## gas-phase reaction S(OtBu)2 → S(OtBu) + OtBu
PBE0-D3(BJ) results
d(S-O) to the leaving ligand in the reactant: 1.627 Å
sum of Wiberg-Mayer bond orders to the leaving ligand: 0.91
relaxed force constant of the bond that breaks: 398 N/m
net Bader charge on the leaving group in the reactant: -0.57 e
electronic dissociation energy to unrelaxed fragments: 277 kJ mol⁻¹